{"formula": "tetragonal ReW3O12", "sg": "#123", "case": "H_O center (site 2 of 5), 1/24 substitution", "xc": "r2SCAN meta-GGA", "density of states within about 0.4 eV of the Fermi level [states/eV per atom]": 0.151}
{"formula": "trigonal Zr2HfN3(10-10) surface", "sg": "#164", "case": "slab thickness = 11.2 Å", "xc": "GGA-PBE", "surface energy [J/m²]": 2.38}